Simulation summary

NH2 on CO/Ir(111) at a precoverage of 7.8 CO/nm² (periodic surface cell of 1.03 square nanometres) was studied in r2SCAN+rVV10//rev-vdW-DF2 (remark: the same calculation in rev-vdW-DF2 missed its lab check on clean surfaces; the layer rearranges into a higher form than its reference, and a lower one may exist), where its reaction energy of formation from gaseous NH3 and gaseous H2 equals -0.27 eV and its change in adsorption energy relative to the clean surface (positive = weaker binding) equals 0.34 eV.
Within optB88-vdW//rev-vdW-DF2, atomic hydrogen adsorbed on rhodium (211) with CH2CHCH2 preadsorbed at 2.8 per nm² (periodic surface cell of 1.07 square nanometres) (remark: the same calculation in rev-vdW-DF2 missed its lab check on clean surfaces) is found to have a formation energy with H2(g) as the reference state of -0.37 eV and a change in adsorption energy relative to the clean surface (positive = weaker binding) of 0.15 eV.
interstitial H near the interface of SiO2 on 4H-SiC(1-100) (1.7 Å into the amorphous SiO2 from interface 1, bonded to 1 O at charge +1, bonded to 1 O at charge -1, Fermi level at the VBM of 4H-SiC, against H2 molecules) was studied in HISS (remark: one site in one model; its rebonding leaves an atom further out short of a bond; involves a charge that breaks a bond of the interface's own; the H stays a proton, with its electrons on the stack's own atoms; not checked against measurements), where its formation energy of the 0 charge state equals -0.08 eV and its formation energy of the -1 charge state equals 2.36 eV.
Within HSE06, oxygen vacancy near the a-ZrO2/a-Al2O3 interface (3.2 Å into the amorphous ZrO2 from interface 1, site bonded to 3 Zr, E_F at the VBM of amorphous ZrO2, vs. O2 molecules) (remark: one site in one model; a lower structure may be missing; not checked against measurements) is found to have a formation energy of the +2 charge state of -3.08 eV.
Within optB88-vdW//rev-vdW-DF2, NH2NH on Ru(0001) precovered with C(CH2)3 (trimethylenemethane) at 2.9 per nm² (1.02 nm² cell, tmm: trimethylenemethane) (remark: the same calculation in rev-vdW-DF2 missed its lab check on clean surfaces) is found to have a reaction energy of formation from gaseous NH3 and gaseous H2 of 1.08 eV and a change in adsorption energy relative to the clean surface (positive = weaker binding) of 1.00 eV.